First-principles data

## tetragonal K3Ca2F7 (I4/mmm)
r2SCAN+rVV10 results
formation enthalpy: -3.59 eV atom⁻¹